Calculated properties

formula & symmetry & method & remark & direction-averaged hole mass mh (harmonic mean) [m_e] \\
\hline
tetragonal ordered Mg0.5Cd0.25Zn0.25O & #115 & r2SCAN meta-GGA & - & 0.861 \\
tetragonal ordered AlP0.25As0.5Sb0.25 & #82 & DFT-LDA & - & 0.250 \\
tetragonal Mg4P2O & #139 & TPSS & doubtful & 0.559 \\
monoclinic Al5P2AsBi2 & #5 & optPBE-vdW & - & 0.201 \\
Sr5Ca3N4Se & Cm & r2SCAN+D3(BJ)-ATM & - & 0.653 \\
orthorhombic Sr3GeO & #74 & mTASK & - & 0.220 \\
ZrGeS3Se & Cmc21 & vdW-DF3-opt1 & - & 0.490 \\
monoclinic ordered KGaSTe0.5Se0.5 & #6 & DFT (PBEsol) & doubtful & 0.793 \\